r2SCAN+rVV10 run on CuPt-ordered InGaAs2 [R3m], at 600 K finished: lattice thermal conductivity along the a axis = 8.7 W m-1 K-1, lattice thermal conductivity along [010] = 8.7 W m-1 K-1, κL along c = 7.7 W m-1 K-1
r2SCAN+rVV10 run on NbS2Cl2 [C2/m], at 600 K finished: lattice thermal conductivity along the a axis = 3.6 W m-1 K-1, lattice thermal conductivity along [010] = 5.6 W m-1 K-1, κL along c = 0.96 W m-1 K-1